Simulation summary

Calculations on rhombohedral TaPaN₃ (space group R3c, no. 161) with r2SCAN yield a density of 11.69 g/cm³, a cohesive energy of 7.30 eV/atom and a states at Fermi level of 0.734 per eV per atom.
With PBE, we obtain for monoclinic NbO₂ (niobium(IV) oxide) (space group P2₁/c, no. 14) a density of 6.32 g/cm³, an energy above competing phases of 68 meV/atom, a cohesive energy of 6.88 eV/atom and a states at Fermi level of 0.24 per eV per atom. Measurements on NbO2 (I41/a) find a density of 5.9 g/cm³ (X-ray). Measurements on NbO2 (tetragonal, I41/a) find a cohesive energy of 6.9272 eV per atom (0 K).